DFT results

Crystal; System; Theory; Remark; ¹¹⁵In Fermi contact hyperfine coupling [MHz]; Principal value of A(¹¹⁵In) with the smallest magnitude [MHz]; Second-strongest principal hyperfine coupling to the indium-115 nucleus [MHz]; Principal value of A(¹¹⁵In) with the largest magnitude [MHz]
a-InGaZnO4 model prepared by cooling at 3 K/ps; "In atom (neighbours O at 2.10, 2.11, 2.19, 2.26, 2.32 and 2.51 Å; nearest metal Ga at 3.22 Å; 4.41 Å from the defect) at interstitial H (charge 0; as H on metal; nearest metals Zn at 1.7 Å, Zn at 1.8 Å, Ga at 2.9 Å, Zn at 3.4 Å and Zn at 3.5 Å)"; r2SCAN meta-GGA; "a learned potential made the glass; this method's Ga and In couplings were 30 to 70% too small in two measured radicals; the isotropic part lacks core polarization; this form is never the stable one in HSE06"; -75.7; -71.4; -77.2; -78.5